crystal & case & theory & remark & in-plane stress along the cell's 5.01 Å edge (of the equally strained bulk crystal, positive if tensile) [GPa] & in-plane stress perpendicular to the cell's 5.01 Å edge (of the equally strained bulk crystal, positive if tensile) [GPa] & in-plane shear stress magnitude along the cell's 5.01 Å edge (of the equally strained bulk crystal) [GPa] & surface stress along the cell's 5.01 Å edge (positive if tensile) [N/m] & surface stress perpendicular to the cell's 5.01 Å edge (positive if tensile) [N/m] & magnitude of the shear surface stress along the cell's 5.01 Å edge [N/m] \\
\hline
freestanding (110)-oriented ZrO₂ thin film 8 cation layers thick, cut from the ferroelectric orthorhombic Pca2_1 phase & biaxially strained by -1.5%, bare surfaces, polar axis [001] & r2SCAN+rVV10 & not checked against measurements & -6.25 & -6.83 & 0.02 & -2.64 & 0.89 & 0.01 \\